{"compound": "Sn₃Si₇", "space_group": "R3m, rhombohedral", "system": "lattice fixed to that of Ge₃Si₇", "method": "MS-B86bl", "density of states within about 0.2 eV of the Fermi level [states/eV per atom]": 0.082}
{"compound": "Fe₂Pt₃Co", "space_group": "C2/m, monoclinic", "method": "PBEsol+SOC", "net magnetic moment [μB per atom]": 1.51}
{"compound": "Ag2ZnGeS2Se2", "space_group": "Fmm2", "method": "DFT-LDA", "lowest optical phonon at the zone centre (negative if imaginary) [cm⁻¹]": 39.19}
{"compound": "GeSiC₂", "space_group": "P-6m2, hexagonal", "system": "+1% [11-20] uniaxial strain, lateral dimensions fixed", "method": "PBEsol+D3(BJ)+SOC", "calculated smallest direct gap [eV]": 1.612}
{"compound": "CoPdNi2", "space_group": "R3m", "system": "-1.2% biaxial strain in the (0001) plane", "method": "r2SCAN meta-GGA", "density of states within about 0.2 eV of the Fermi level [states/eV per atom]": 1.000, "mean Fermi velocity [10⁵ m/s]": 3.474, "spin polarisation near the Fermi level [%]": -68.69, "largest spin moment on one atom [μB]": 2.057, "energy relative to the unstrained cell [meV/atom]": 4.560, "mean in-plane stress, positive in tension [GPa]": -5.430}
{"compound": "BaSb", "space_group": "P-6m2", "method": "DFT (PBEsol)", "formation energy [eV per atom]": -0.97}
{"compound": "SrPAs", "space_group": "Cmcm, orthorhombic", "method": "PET-OMat-S (machine-learned potential)", "volume [Å³ per atom]": 24.6}
{"compound": "ScPt6Zn", "space_group": "P4/mmm", "method": "r2SCAN meta-GGA", "formation energy [eV per atom]": -0.76}